First-principles data

Compound & Space group & System & Method & Remark & Distance from the Mo atom to its nearest neighbour, P (charge 0) [Å] & Displacement of the Mo atom from the lattice site (charge 0) [Å] \\
\hline
InAlP2 & P-4m2 & Mo on Al's site & r²SCAN & this charge state isn't settled & 2.38 & 0.00 \\